Calculated properties

Within r²SCAN+rVV10, lithium chloride monoammoniate (space group P2_1) is found to have a net moment of 0.00 μB/atom.
ZrTiCl (space group P-3m1) was studied in vdW-DF-cx, where its density equals 4.78 g/cm³ and its states at Fermi level equals 1.02 per eV per atom.